First-principles data

GaN (gallium nitride), tungsten at the gallium position, N↑ − N↓ equivalent to 1 μB at q = +2 and 2 μB at q = +1 by DD-r2SCAN (remark: such barriers missed their lab check, and real ones can be far lower) => classical capture barrier from the configuration-coordinate curves (electron capture at charge +2) 0.44 eV, Marcus capture barrier (electron capture at charge +2) 0.39 eV, Marcus capture barrier (hole capture at charge +1) 0.73 eV
monoclinic HfO2 (space group P21/c), Cu on Hf's site, net spin 2 μB at charge -1 and 1 μB at charge -2, in a metastable form at charge -2 by DD-r2SCAN (remark: the spin is unsure; the host also self-traps holes; from an extrapolated curve; such barriers missed their lab check, and real ones can be far lower) => classical capture barrier from the configuration-coordinate curves (hole capture at charge -2) 0.43 eV